Calculated properties

- SiN adsorbed on the Ni/Si-terminated NiSi(111) surface: optB88-vdW//rev-vdW-DF2 (remark: the same calculation in rev-vdW-DF2 missed its lab check) formation energy (gas-phase references: NH3, SiH4, H2) -0.15 eV
- O_i in a-In-Zn-O (In:Zn = 1:5), at a site where it rests at charge 0 as a peroxide ion, with O bonded to Zn at 1.96 Å, Zn at 2.01 Å, Zn at 2.17 Å, and O bonded to Zn at 2.05 Å, In at 2.20 Å, Fermi level at the conduction band minimum, against ½O2: HISS (remark: a learned potential made the glass; not checked against measurements, and a related check on crystals missed; a single hole may be bound too weakly; one site in one model; a lower form of another sort isn't counted) charged-state formation energy (q = -1) 0.68 eV
- substitutional N at the O site in a-InGaZnO with In:Ga:Zn = 3:1:1, O site whose first shell was Zn (1.96, 2.06, 2.14 Å) and In (2.08 Å), electron chemical potential at the CBM, atomic chemical potentials set by ½N2 and ½O2: HSE06 (remark: a learned potential made the glass; not checked against measurements, and a related check on crystals missed; one site in one model) charged-state formation energy (q = +1) 4.78 eV, charged-state formation energy (q = -1) 4.21 eV
- SiHCl2 adsorbed on the Si-terminated (10-11) surface of hexagonal MoSi2: RPBE//rev-vdW-DF2 (remark: the same calculation in rev-vdW-DF2 missed its lab check; some starts fell apart, so it may be short-lived) formation energy (gas-phase references: HCl, SiH4, H2) -1.31 eV
- Ru(cyclo[CH2CHCHCHCHCH]) adsorbed on Ru(0001) precovered with 9.8 O per nm², periodic surface cell of 1.02 square nanometres: rev-vdW-DF2 (remark: this method missed its lab check on clean surfaces) formation energy with Ru(s), CH4(g) and H2(g) as reference states 6.16 eV
- BN/Rh(111) adsorption system: rev-vdW-DF2 (remark: this method missed its lab check) formation energy (gas-phase references: BH3, NH3, H2) -0.71 eV
- O interstitial in amorphous In-Ga-Zn-O (In:Ga:Zn = 4:1:1), site hosting a peroxo group at defect charge 0, one O neighboring Zn at 2.01 Å and In at 2.21 and 2.65 Å, its partner In at 2.20 and 2.26 Å, Fermi level at the bottom of the conduction band, with respect to 1/2 O2: DD-PBE0 (remark: a learned potential made the glass; not checked against measurements, and a related check on crystals missed; a single hole may be bound too weakly; one site in one model; includes a lasting rearrangement of the glass) charged-state formation energy (q = -1) 0.07 eV
- H interstitial near the amorphous HfO2/amorphous Al2O3 interface, on the a-HfO2 side, 2.3 Å from interface 2, bonds: 1 O at charge +1, 2 Hf at charge -1, Fermi level at the valence band maximum of a-HfO2, chemical potential from H2 molecules: HSE06 (remark: one site in one model; its depth differs with its charge; not checked against measurements) ΔHf (q = -1) 4.07 eV
- BC/t-WSi2(112) (Si-terminated): RPBE//rev-vdW-DF2 (remark: the same calculation in rev-vdW-DF2 missed its lab check) formation energy (gas-phase references: BH3, CH4, H2) 1.33 eV
- Al adatom on Mo(321): r2SCAN+rVV10//rev-vdW-DF2 (remark: the same calculation in rev-vdW-DF2 missed its lab check) formation energy with respect to Al(s) -1.30 eV
- P on In's site near the interface of Al2O3 on In-terminated InP(001), 0.9 Å into the InP from interface 1, the upper cation-terminated (001) face of InP against Al2O3, at a site bonded to 3 O + 2 P, Fermi level at the VBM of InP, against black P and tetragonal In: r2SCAN (remark: one site in one model; not checked against measurements) ΔHf (q = 0) 2.28 eV, ΔHf (q = -1) 3.71 eV
- CH3C(O)CHCCH adsorbed on the Al/Ir-terminated IrAl(110) surface: r2SCAN+rVV10//rev-vdW-DF2 (remark: the same calculation in rev-vdW-DF2 missed its lab check) formation energy (gas-phase references: CH4, H2O, H2) 5.00 eV
- Ru(CO)2 on the Ru/Si-terminated CsCl-type RuSi(110) surface: rev-vdW-DF2 (remark: this method missed its lab check) formation energy relative to Ru(s), CH4(g), H2O(g) and H2(g) 3.13 eV
- Cl interstitial in amorphous In-Ga-Zn-O (In:Ga:Zn = 2:2:1), at a site where it relaxes in charge state -1 to a chloride ion with one Cl–Ga bond of 2.30 Å and two Cl–In bonds of 2.64 and 2.80 Å, Fermi level at the CBM, relative to ½Cl2: HISS (remark: a learned potential made the glass; not checked against measurements; one site in one model) charged-state formation energy (q = -1) -1.37 eV
- CH2NH2 adsorbed on the Hf/N-terminated HfN(100) surface: optB88-vdW//rev-vdW-DF2 (remark: the same calculation in rev-vdW-DF2 missed its lab check; the program warned about an electronic state) formation energy (gas-phase references: CH4, NH3, H2) -0.03 eV
- atomic O adsorbed on Si-terminated ZrSi2(021) (axes c < a < b): rev-vdW-DF2 (remark: this method missed its lab check) ΔE_form (ref. H2O(g) and H2(g)) -1.51 eV
- AlCp adsorbed on Al-terminated θ-CuAl2(001): rev-vdW-DF2 (remark: this method missed its lab check) formation energy (against AlCp(g)) -1.29 eV, formation energy with Al(s), CH4(g) and H2(g) as reference states 5.43 eV
- COH adsorbed on the Co/Si-terminated CoSi2(110) surface: r2SCAN+rVV10//rev-vdW-DF2 (remark: the same calculation in rev-vdW-DF2 missed its lab check) formation energy (gas-phase references: CH4, H2O, H2) 2.09 eV
- NiCp adsorbed on Ni(111): r2SCAN+rVV10//rev-vdW-DF2 (remark: the same calculation in rev-vdW-DF2 missed its lab check) formation energy with Ni(s), CH4(g) and H2(g) as reference states 5.86 eV
- O interstitial defect in a low-density amorphous InGaZnO4 network (4.75 g cm⁻³), at a site where it rests at charge 0 as a peroxide ion, with O bonded to Ga at 1.94 Å, Zn at 2.21 Å, and O bonded to Ga at 2.05 Å, In at 2.21 Å, Fermi level at the conduction band minimum, against ½O2: HSE06 (relaxed in HSE06) (remark: a learned potential made the glass; not checked against measurements, and a related check on crystals missed; one site in one model; includes a lasting rearrangement of the glass) charged-state formation energy (q = -1) -0.44 eV, charged-state formation energy (q = -2) -1.89 eV
- N_O defect in a-Ga-Zn-O (Ga/Zn = 1/2), where the host O had bonds of 1.82 Å to Ga and 1.92 and 1.99 Å to Zn, Fermi level at the bottom of the conduction band, with respect to 1/2 N2 and 1/2 O2: HSE06 (relaxed in HSE06) (remark: a learned potential made the glass; not checked against measurements, and a related check on crystals missed; one site in one model) charged-state formation energy (q = +1) 6.32 eV, charged-state formation energy (q = 0) 4.45 eV, charged-state formation energy (q = -1) 3.61 eV
- interstitial O in amorphous In-Ga-Zn oxide (In:Ga:Zn = 4:2:3), at a site where it rests at charge 0 as a peroxide ion, with O bonded to Ga at 1.92 Å, Zn at 2.08 Å, and O bonded to Zn at 1.94 Å, Zn at 1.99 Å, Fermi level at the conduction band minimum, against ½O2: DD-PBE0 (remark: a learned potential made the glass; not checked against measurements, and a related check on crystals missed; a single hole may be bound too weakly; one site in one model) charged-state formation energy (q = -1) 0.30 eV
- O vacancy near an interface of the HfO2/SiO2/Si(001) stack, 4.5 Å into the amorphous HfO2 from interface 2, the first interface of SiO2 with HfO2, at a site bonded to 3 Hf, Fermi level at the VBM of Si, against O2 molecules: r2SCAN (remark: one site in one model; a nearby site is lower; a lower state of another sort isn't counted; not converged with the cell's size; not checked against measurements) ΔHf (q = +1) 5.73 eV
- interstitial O near the interface of amorphous HfO2 on amorphous InGaZnO4, 0.5 Å into the amorphous HfO2 from interface 1, bonded to 1 O + 1 Zn at charge +2, bonded to 1 Hf + 1 In + 1 Zn at charge -2, Fermi level at the VBM of amorphous InGaZnO4, against O2 molecules: HISS (remark: one site in one model; includes a wider rearrangement of the stack; the defect moves or rebonds away from this site; not converged with the cell's size; its depth differs with its charge; not checked against measurements) ΔHf (q = -2) 5.07 eV
- P adatom on Al/Co-terminated CoAl(110): RPBE//rev-vdW-DF2 (remark: the same calculation in rev-vdW-DF2 missed its lab check) ΔE_form (ref. PH3(g) and H2(g)) -1.21 eV
- CH3CH2CH2CH/Co(0001) adsorption system: optB88-vdW//rev-vdW-DF2 (remark: the same calculation in rev-vdW-DF2 missed its lab check) ΔE_form (ref. CH4(g) and H2(g)) 2.49 eV
- F_i in a-In-Ga-O (In:Ga = 1:5), site occupied as fluoride at defect charge -1, F shared by two Ga cations 1.86 and 2.16 Å away, electron chemical potential at the CBM, ½F2 reference state: r2SCAN (remark: a learned potential made the glass; not checked against measurements; one site in one model) charged-state formation energy (q = -1) -3.17 eV
- H_i in a-Ga-Zn-O (Ga:Zn = 1:5), mean over sites, EF = Ec, versus ½H2: HSE06 (remark: a learned potential made the glass; not checked against measurements; some of its traps are shallow in r2SCAN, and may ionise in a larger cell) charged-state formation energy (q = -1) 0.43 eV
- SiN(C(CH3)(NCH3))(CH3)/Ir(111): optB88-vdW//rev-vdW-DF2 (remark: the same calculation in rev-vdW-DF2 missed its lab check) E_form using CH4, NH3, SiH4 and H2 gases as references 1.43 eV
- AlH(CH3)2F on Al-terminated RuAl(100): RPBE//rev-vdW-DF2 (remark: the same calculation in rev-vdW-DF2 missed its lab check) formation energy relative to Al(s), CH4(g), HF(g) and H2(g) -1.42 eV
- atomic Si adsorbed on Co/Si-terminated CoSi(100): rev-vdW-DF2 (remark: this method missed its lab check) ΔE_form (ref. SiH4(g) and H2(g)) -0.31 eV
- F_O defect in a-Ga-Zn-O (Ga/Zn = 2/1), O position with first-shell Ga at 1.84, 1.86, 1.87 Å in the undefected host, EF at the CB minimum, (1/2)F2 and (1/2)O2 as energy references: DD-PBE0 (remark: a learned potential made the glass; not checked against measurements; one site in one model; the ion has left its site, so it's more like an interstitial near a neutral vacancy) charged-state formation energy (q = -1) 0.27 eV